monoclinic HfZrRuSi2 [C2/m] by HSE -> theoretical band gap Eg 0.0 eV
Ca6InO8 [Fm-3m], neutral In-on-Ca antisite, 30-atom cell by DFT-LDA -> average DOS within approximately ±0.4 eV of the Fermi level 0.452 states/eV per atom
tetragonal HfZrNi12Sb2 [I4/mmm] by GGA-PBEsol -> enthalpy of formation -0.3 eV/atom
PtTe [R-3m], Sn substituting for Pt, 7.14% Sn by r²SCAN -> average DOS within approximately ±0.4 eV of the Fermi level 0.443 states/eV per atom
(100) anti-ThCr2Si2-type Gd2BiO2 surface, 3.9 Å film by GGA-PBEsol -> average distance from each atom to its closest neighbor 2.364 Å, height difference between the highest and lowest nuclei in the film 2.837 Å, shortest interatomic contact 2.137 Å
monoclinic TiMoGe4 [C2/m], Sc(Ti), 1 in 6 by GGA-PBEsol -> ΔE_sub 0.3 eV
Ti6NO2 [P-31m], (11-20) surface, 10.2 Å film by MGGAC -> work function φ 3.6 eV
VSiSb [P4/nmm], (100) surface, 8.8 Å film by DFT-LDA -> theoretical band gap Eg 0.0 eV